First-principles data

Compound  Space group  Method  Result
ordered Mg<sub>0.5</sub>Zn<sub>0.5</sub>GeO<sub>3</sub>  C2/c, #15  r²SCAN  closest Ge–O contact distance 1.72 Å; closest Zn–O contact distance 1.98 Å; closest Mg–O contact distance 2.06 Å
As<sub>3</sub>SnZn<sub>2</sub>  Cc, #9  r2SCAN+rVV10  closest Zn–As contact distance 2.43 Å; closest Sn–As contact distance 2.60 Å
Sc5MgIn4  Pmmm  r²SCAN  closest Sc–In contact distance 3.11 Å; closest Sc–Mg contact distance 3.17 Å
Ag<sub>5</sub>Ca<sub>4</sub>Zn<sub>2</sub>  P2/m, #10  r²SCAN  nearest-neighbour Zn–Zn distance 2.46 Å; closest Ag–Zn contact distance 2.60 Å; nearest-neighbour Ag–Ag distance 2.85 Å; closest Ca–Ag contact distance 3.09 Å
NbW<sub>4</sub>  C2/m, #12  r²SCAN  nearest-neighbour W–W distance 2.73 Å; nearest-neighbour Nb–Nb distance 2.76 Å
Ba3Zn2Al4  C2/m  r²SCAN  closest Zn–Al contact distance 2.57 Å; closest Ba–Zn contact distance 3.47 Å; closest Ba–Al contact distance 3.52 Å
NdPdSb  P6<sub>3</sub>/mmc, #194  r²SCAN  closest Pd–Sb contact distance 2.65 Å; closest Nd–Pd contact distance 3.32 Å
Br<sub>7</sub>PuRb<sub>3</sub>  Cm, #8  r2SCAN+rVV10  closest Pu–Br contact distance 2.74 Å; closest Rb–Br contact distance 3.35 Å